Calculated properties

| Formula | Symmetry | Functional | Vibrational free energy (50 K) [meV/atom] | Vibrational free energy (100 K) [meV/atom] | Vibrational free energy (200 K) [meV/atom] | Vibrational free energy (298 K) [meV/atom] | Vibrational free energy (600 K) [meV/atom] | Vibrational free energy (1000 K) [meV/atom] |
|---|---|---|---|---|---|---|---|---|
| tetragonal SrCaZn$_2$F$_8$ | I$\bar{4}$ | r2SCAN | 45 | 42 | 28 | 4 | -109 | -316 |
| tetragonal BaB$_2$C$_2$ | I4/mcm | r2SCAN | 105 | 104 | 96 | 83 | 16 | -122 |
| rhombohedral ZnMn$_2$SnO$_6$ | R3 | r2SCAN+U | 65 | 64 | 55 | 40 | -45 | -212 |
| KUO3I | P21/m | r2SCAN | 45 | 40 | 20 | -10 | -141 | -372 |